Calculations on the reaction cyclo[C(CH(CH2)2)CCHC(CH3)(O)CCH]* → cyclo[C(CH(CH)(CH2))CCHC(CH3)(O)CCH]* + H* on Ru(10-15) with harmonic transition-state theory on r2SCAN+rVV10//rev-vdW-DF2 (remark: the same calculation in rev-vdW-DF2 missed its lab check on barriers) yield a log10 kf(200 °C) in s⁻¹ of 8.4, a log10 kf(300 °C) in s⁻¹ of 9.2, a log10 kf(400 °C) in s⁻¹ of 9.8 and a log₁₀(k_−1/s⁻¹), reverse step, per site with θ = 1 for each reacting adsorbate, T = 300 °C of 4.7.
Calculations on the reaction Mo(N(CH3)2)4* → Mo(CH3NCH2)(N(CH3)2)3* + H* on Mo(110) precovered with 3.4 C2H5 per nm² (1.75 nm² cell) with harmonic transition-state theory on RPBE//rev-vdW-DF2 (remark: may be too fast, as any rise to the separated fragments isn't counted; the reactant is unbound in this method, so this means little) yield a log10 kf(200 °C) in s⁻¹ of 8.8, a log10 kf(300 °C) in s⁻¹ of 9.5 and a log10 kf(400 °C) in s⁻¹ of 10.0.